DFT results

HSEsol gives IrIn4 (space group Fmmm) a theoretical Eg of 0.0 eV.